First-principles data

r²SCAN, against HSE06's band edges gives a vanadium dopant on a Ge site in Mg₂SnGeP₄ (I4̄) a donor level below the CBM of 1.73 eV, an acceptor level above the VBM of 1.16 eV, a min(E_T − E_V, E_C − E_T) for the deepest defect level of 1.11 eV, a defect-related photoluminescence (PL) peak energy of 1.01 eV and a classical capture barrier height in the configuration coordinate diagram of 1.64 eV.

r²SCAN, against HSE06's band edges predicts that a S interstitial in Al₇BN₈ (Cm) has a donor level below the CBM of 3.44 eV, an acceptor level above the VBM of 3.34 eV and a min(E_T − E_V, E_C − E_T) for the deepest defect level of 1.75 eV.

r²SCAN, against HSE06's band edges predicts that a Pd interstitial in tetragonal CdP₂ has a donor level below the CBM of 1.58 eV and a min(E_T − E_V, E_C − E_T) for the deepest defect level of 0.56 eV.

r²SCAN, against HSE06's band edges predicts that a Pb dopant on a Bi site in LuBi₃O₆ (R3̄) has a donor level below the CBM of 2.44 eV, a min(E_T − E_V, E_C − E_T) for the deepest defect level of 1.01 eV, an acceptor level above the VBM of 1.01 eV, a classical capture barrier height in the configuration coordinate diagram of 0.84 eV and an E_peak of the acceptor emission of 1.76 eV.